According to MACE-MPA-0 (machine-learned potential), Co8NbW2Ti in R3m, #160 has a shear modulus (Hill average) of 88.57 GPa, a Young's modulus (Hill average) of 233.8 GPa, an elastic constant C11 of 349.3 GPa, an elastic constant C12 of 170.8 GPa, an elastic constant C13 of 148.4 GPa and an elastic constant C33 of 314.8 GPa.